r²SCAN+rVV10 run on Ba2Ag4Sb3As (space group P-4m2) finished: cell volume per atom = 25.9 Å^3/atom
DFT (r2SCAN) run on Y3In5S12 (space group P21/m) finished: hole effective mass along the b axis = 1.2 m0, m* of holes at 19° from the normal to (001) = 11 m0, mh at 19° to [100] = 17 m0
DFT (r2SCAN) run on HfFe4Ga (space group F-43m) finished: saturation magnetization = 1.14 T, DOS spin polarization at EF = -39 %
DFT (r2SCAN) run on Mg2Ti2Pt3 (space group R3m) finished: interband transition threshold = 0.34 eV, −Re(ε)/Im(ε) at a wavelength of 633 nm = 0.29, solar absorptance of an opaque sample = 41 %, visible light transmittance of a 10 nm film = 28 %, width of the energy range where the principal components of Re ε differ in sign = 0.00 eV, average interband dielectric loss factor ε″ over the 800–2500 nm band = 50
r²SCAN+rVV10 run on Tl2CuS6 (space group C2/c) finished: mean atoms-in-molecules (AIM) basin volume for Tl = 31.2 Å3, mean atoms-in-molecules (AIM) basin volume for Cu = 13.3 Å3, mean atoms-in-molecules (AIM) basin volume for S = 25.7 Å3
DFT (r2SCAN) run on monoclinic Nb6C5 (space group C2/m) finished: bulk modulus B0 = 249 GPa
r²SCAN+U run on Nd2Mo2O7 (space group I41/a) finished: neodymium 5d occupation number per atom = 1.2, occupied Nd 5d band centre relative to the VBM = -4.45 eV, molybdenum 4d occupation number per atom = 3.7, occupied Mo 4d band centre relative to the VBM = -3.89 eV, oxygen 2p occupation number per atom = 4.9, occupied O 2p band centre relative to the VBM = -3.94 eV
r²SCAN+rVV10 run on K3Na3CdCl8 (space group R-3m) finished: electron effective mass in the ab plane = 0.52 m0, electron effective mass along c = 0.57 m0
r²SCAN+rVV10 run on K4Sn3Se8 (space group Ccce) finished: cell volume per atom = 30.9 Å^3/atom
r²SCAN with spin–orbit coupling run on Ba2CuZnO2Se2 (space group P3m1) finished: mL(Cu) with spins along the c direction = 0.019 μB, Cu orbital moment for magnetization along the a axis = 0.050 μB
DFT (r2SCAN) run on CrRh5Zn2 (space group I4/mmm) finished: L* (CIELAB colour) = 87, a* coordinate in CIELAB color space = 0.00, yellowness (b*) = 0.00, colour coordinate C* (CIELAB) = 0.00
r²SCAN shifted to the HSE06 gap run on Rb3NaOs2O8 (space group P-3m1) finished: refractive index perpendicular to the c axis at 589 nm = 1.92, refractive index nc at 589 nm = 1.97